a (11$\bar{2}$0)-oriented rhombohedral Ti$_{2}$PdN surface (R$\bar{3}$m, rhombohedral) (8.8 Å film) was studied in HISS, where its theoretical band gap equals 0.00 eV.